Calculated properties

crystal	space group	system	theory	remark	result
cubic Sc2O3	Ia-3	Zr_Sc–Al_Sc pair, charge -1, on the Sc site with 6 O at 2.12 Å and the Sc site with 6 O at 2.08 to 2.16 Å	DFT (r2SCAN)	-	O Bader charge (one atom, 1.2 Å from the defect center) -1.46 e; O Bader charge (one atom, 1.4 Å from the defect center) -1.46 e; O Bader charge (one atom, 2.4 Å from the defect center) -1.45 e; O Bader charge (one atom, 2.6 Å from the defect center) -1.46 e; Sc Bader charge (one atom, 2.8 Å from the defect center) 2.06 e; average partial charge from Bader analysis of 2 oxygen atoms 2.8 Å away from the defect center -1.40 e
single Au adatom at a square-microfacet (A-type) step on the Zn(0001) surface	-	-	transition-state theory on PBEsol with r²SCAN+rVV10's prefactor	the same calculation in r2SCAN+rVV10 missed its lab check on barriers; only a scale, as the barrier is under 3 kT	hop frequency per pathway for crossing the descending step at 25 °C 1.5e+11 s⁻¹; hop frequency per pathway for crossing the descending step at 100 °C 2.3e+11 s⁻¹; hop frequency per pathway for crossing the descending step at 250 °C 3.6e+11 s⁻¹; hop frequency per pathway for crossing the descending step at 400 °C 4.7e+11 s⁻¹
diamond cubic Si	Fd-3m	Sn_Si–Pt_Si pair, charge +1, spin 1/2, about Cs symmetry, nucleus: Pt with 3 Si at 2.34 to 2.35 Å and 1 Sn at 2.59 Å, part of the defect, 2.35 Å from the atom with the most spin	hybrid DFT (HSE06)	transition-metal guests' couplings missed their lab check; the orbital term is left out, and may be large	¹⁹⁵Pt dipolar hyperfine constant A_dip (A∥ = A_iso + 2A_dip) 273 MHz
interstitial H in the subsurface of Al-terminated Al3Ti(110)	-	the most weakly bound atom of an adsorbed layer of 10.0 H atoms/nm² (7 per cell), with the others left on the surface, most stable site 2.15 to 5 Å deep	rev-vdW-DF2	-	maximum displacement of a substrate atom due to all H atoms in the supercell 0.30 Å; energy cost of the host-lattice distortion caused by all H atoms in the cell together 0.64 eV
amorphous multicomponent oxide with In, Ga and Zn cations in a mole ratio of 1:3:6	-	Zn atom (bonded to 4 O at 1.94 to 2.05 Å) (the lower in coupling of 2 such), defect-free, quenched sample 7	LAK on r²SCAN geometries	such values missed their lab check; a learned potential made the glass	C_Q(⁶⁷Zn) 9.4 MHz
wurtzite AlN	P6_3mc	Zr_Al–Be_Al pair, charge +1, spin 1/2, about C1 symmetry, nucleus: N with 3 Al at 1.88 to 1.89 Å, with the most spin	r²SCAN on HSE06 geometries	in a test radical the isotropic part was over 25% off the all-electron value	isotropic hyperfine parameter A_iso of ¹⁴N 43.3 MHz; nitrogen-14 anisotropic hyperfine parameter (A∥ − a)/2 34.4 MHz
BCl3 adsorbed at the bare (001) face of monoclinic WO3	-	coverage 0.92 per nm², intact	r²SCAN+rVV10	-	deformation energy of the surface 0.78 eV; deformation energy of the adsorbate 1.65 eV; interaction energy of adsorbate and substrate frozen in their adsorbed geometries -3.50 eV; non-local van der Waals contribution to the adsorption energy -0.42 eV; ZPE change on adsorption 0.02 eV; largest harmonic wavenumber of the adsorbed species 1014 1/cm
amorphous Ga2O3	-	Ga atom (bonded to 4 O; 3.45 Å from the defect) at interstitial H (charge -1; as a hydroxyl; nearest metals Ga at 2.4 Å, Ga at 2.4 Å, Ga at 2.6 Å, Ga at 2.6 Å and Ga at 2.6 Å)	DFT (r2SCAN)	not checked against measurements; a learned potential made the glass; metals trap two of the electrons; includes a lasting rearrangement of the glass; without the cell's charged background, about 0.2 eV higher per unit of positive charge; with the core hole its sign may differ	initial-state Ga 1s core-level binding energy shift relative to the Ga average in the defect-free film 0.21 eV; initial-state Ga 1s core-level shift (CLS) from the same atom's binding energy in the pristine structure -0.17 eV